First-principles data

Q: What does MACE-MPA-0 (machine-learned potential) give for NbTaK₂O₆ [Fm3̄m, cubic]?
A: The formation energy is -2.7 eV/atom.

Q: What does r2SCAN+rVV10 give for PtNiSi2 [P4mm]?
A: The density of states within about 0.4 eV of the Fermi level is 0.229 states/eV per atom.

Q: What does PET-OMAD-S (machine-learned potential) give for the (11-20) surface of InGaSb2 [P3m1] (4.5 Å film)?
A: The surface energy is 0.4 J/m2.

Measurements on undoped Ta2O5 (phase not stated) find a band gap of 4.0 eV (approximate).
Task: estimate the r2SCANh result for a neutral v(O) center (site 2 of 3) in B-Ta₂O₅ (28-atom supercell).
Answer: calculated widest gap near the Fermi level 3.150 eV, calculated gap between filled and empty levels 1.141 eV, net spin moment of the cell 0.000 μB and largest spin moment on one atom 0.001 μB

Q: What does DFT (PBE) give for a freestanding sheet of TaHfS₂Te₂ (remark: doubtful)?
A: The density of states within about 0.4 eV of the Fermi level is 0.436 states/eV per atom.

Task: estimate the DFT-LDA result for the (11-20) surface of MgCd2Te3 [P3m1] (9.3 Å film).
Answer: electron affinity 4.0 eV

Task: estimate the DFT (PBEsol) result for a neutral As vacancy (site 2 of 4) in Ga2Al5As7 [P1] (28-atom cell).
Answer: mean outward shift of the defect site's first shell of neighbours -0.268 Å and largest shift of a host atom 0.692 Å

Task: estimate the PET-OMat-S (machine-learned potential) result for the pyrite-type PdSe₂ (010) surface (12.5-Å-thick slab).
Answer: surface energy 0.2 J/m2